DFT results

r2SCAN gives TiIrZn2 (P21/m) a 450 nm reflectance of 49 %, a 550 nm reflectance of 49 %, a 633 nm reflectance of 53 % and a 650 nm reflectance of 53 %.
r2SCAN+rVV10 predicts that OsC<sub>6</sub>N<sub>4</sub>H<sub>8</sub>Cl<sub>4</sub> (#2) has an n-type DOS effective mass of 7.0 m_e, a conduction band effective density of states N<sub>c</sub> at room temperature of 4.6e+20 cm^-3, a spacing of the two lowest conduction bands in the spin channel of the CBM of 0.10 eV, an effective hole mass of 31 m_e, a density-of-states mass m<sub>d</sub>* for holes of 13 m_e and an effective density of states for holes at room temperature of 1.2e+21 cm^-3.
r2SCAN shifted to the HSE06 gap predicts that Cs<sub>2</sub>NpO<sub>2</sub>F<sub>4</sub> (#12) has a refractive index (589 nm, 34° from c) of 1.55, a refractive index at 589 nm for light polarized along b of 1.57 and an index of refraction at 589 nm along a principal axis tilted 35° from a of 1.70.
r2SCAN+U predicts that MnO₆Sr₂W (C2/m) has a stiffness coefficient c<sub>46</sub> of 4.0 GPa.
r2SCAN+rVV10 gives CaInSb (#139) a mean energy of the filled antimony 5p states measured from the Fermi level of -1.99 eV.
r2SCAN+rVV10 gives Ba4Ga2Te2S5 (P4/mbm) a Pugh's ductility index (B/G) of 1.65, a longitudinal wave velocity of 3.92 km s⁻¹, a transverse speed of sound of 2.27 km s⁻¹, an average speed of sound of 2.52 km s⁻¹, a Debye temperature θ<sub>D</sub> of 246 K and a κ<sub>L</sub>,min of 0.51 W m⁻¹ K⁻¹.
r2SCAN gives K2CaV2O7 (P-1) a calcium electric field gradient (V<sub>zz</sub>) of -1.97 ×10²¹ V/m², a (V<sub>xx</sub> − V<sub>yy</sub>)/V<sub>zz</sub> at the Ca site of 0.26, a Ca quadrupolar coupling magnitude of 1.95 MHz and a highest nuclear quadrupole resonance frequency of calcium of 0.414 MHz.
r2SCAN gives LaPt<sub>2</sub>CuAl (#119) a DOS at E<sub>F</sub> of 0.41 per eV per atom.
r2SCAN+U gives SrCuTeO<sub>5</sub> (#15) a formation energy from the elements of -1.7 eV per atom.
r2SCAN predicts that Y<sub>6</sub>MnSi<sub>2</sub>S<sub>14</sub> (#143) has an in-plane electron effective mass m*<sub>ab</sub> of 1.3 m_e and a m<sub>e</sub>* along c of 0.72 m_e.
r2SCAN+rVV10 predicts that Ho<sub>6</sub>MnBi<sub>2</sub> (#189) has a Ho-site m<sub>spin</sub> magnitude (incl. SOC, excl. 4f moments) of 0.33 μ_B, a Mn-site m<sub>spin</sub> magnitude (incl. SOC, excl. 4f moments) of 3.66 μ_B and a net spin magnetisation M<sub>spin</sub> of the non-4f electrons with SOC of 1.06 μB per formula unit.
r2SCAN+rVV10 gives Li<sub>4</sub>Sc<sub>3</sub>NpTe<sub>8</sub> (#166) a distance between the nearest lithium and tellurium atoms of 2.90 Å, a distance between the nearest scandium and tellurium atoms of 2.95 Å and a distance between the nearest neptunium and tellurium atoms of 3.09 Å.
r2SCAN predicts that Pr3ReO7 (Cmcm) has a ⟨V<sub>Bader</sub>⟩(Pr) of 17.0 Å^3, a ⟨V<sub>Bader</sub>⟩(Re) of 10.3 Å^3 and a ⟨V<sub>Bader</sub>⟩(O) of 13.8 Å^3.
r2SCAN+rVV10 predicts that LaGeSb (Cmcm) has an interband part of Im ε(ω) at a photon energy of 0.5 eV of 33, an interband part of Im ε(ω) at a photon energy of 0.75 eV of 30, an interband part of Im ε(ω) at a photon energy of 1 eV of 24, an interband part of Im ε(ω) at a photon energy of 1.25 eV of 21, an interband part of Im ε(ω) at a photon energy of 1.5 eV of 14 and an interband part of Im ε(ω) at a photon energy of 2 eV of 13.
r2SCAN+rVV10 predicts that Ba<sub>2</sub>PdBi<sub>5</sub> (#107) has a barium electric field gradient (V<sub>zz</sub>) of 3.84 ×10²¹ V/m², a (V<sub>xx</sub> − V<sub>yy</sub>)/V<sub>zz</sub> at the Ba site of 0.06, a Ba quadrupolar coupling magnitude of 21.9 MHz, a highest nuclear quadrupole resonance frequency of barium of 11.0 MHz, a palladium electric field gradient (V<sub>zz</sub>) of 2.16 ×10²¹ V/m² and a (V<sub>xx</sub> − V<sub>yy</sub>)/V<sub>zz</sub> at the Pd site of 0.00.
r2SCAN gives Li2CePmSe4 (P2/m) (remark: 4f levels left out) a convex hull distance ΔE<sub>hull</sub> of 0.0 meV per atom, a calculated density of 5.10 g cm⁻³ and a total magnetic moment without the Pm 4f contribution of 0.00 μB per formula unit.